Within r2SCAN and r2SCAN+rVV10, CaMg2Bi2 in P-3m1 is found to have a highest polar LO phonon frequency of 248 cm-1.